With SevenNet-0 (machine-learned potential), we obtain for Cu3V2Sb4 (P6_3/mmc) (uniaxial [1-100] strain of -1.5%) a strain energy per atom of 1.259 meV per atom and a σ (uniaxial, tension positive) of -1.442 GPa.
With Stillinger-Weber (force field), we obtain for Cd6SeSTe4 (P3) (uniaxial [1-100] strain of +2.4%, laterally clamped) a strain energy per atom of 4.348 meV per atom and a σ (uniaxial, tension positive) of 1.839 GPa.